| formula | system | method | remark | a<sub>iso</sub>(⁹¹Zr) [MHz] |
|---|---|---|---|---|
| m-zirconium dioxide | Rh on the Zr site, charge 0, spin 1/2, about C1 symmetry, nucleus: Zr with 7 O at 2.07 to 2.27 Å, 3.61 Å from the atom with the most spin | r2SCAN on HSE06 geometries | hardly checked against measurements for such a metal; the isotropic part is numerically unsure by about 3 MHz; the isotropic part lacks core polarization; in a test radical the isotropic part was over 25% off the all-electron value | -3.67 |